[GGA-PBE] tetragonal Ba2TiNbO6 (P4/mmm, #123), substitutional Sr impurity at the Ba site (SrBa), 1/6 substitution: lattice parameter a = 4.068 Å, c = 8.137 Å, mean dopant-site bond length (CN = 12) = 2.854 Å, relative change in mean atomic volume = -0.898 %
[GGA-PBEsol] MnCo2Si, (110) surface slab, roughly 8 angstroms thick: lattice parameter a = 3.932 Å, cell parameter along the b axis = 5.560 Å, average nearest-neighbor distance ⟨dNN⟩ = 2.349 Å, z_max − z_min of the atomic positions = 6.112 Å
[GGA-PBE] orthorhombic TeO3 (Pnma, #62): lattice parameter a = 5.276 Å, cell parameter along the b axis = 7.375 Å, c = 5.111 Å, theoretical density = 5.866 g/cm³, average nearest-neighbor distance ⟨dNN⟩ = 1.945 Å, average bond length from Te to its 6 closest atoms = 1.949 Å; vs measured: TeO3 (amorphous): density = 5075 kg/m³
[GGA-PBEsol] WMoN2 (P3m1): lattice parameter a = 5.677 Å, c = 5.676 Å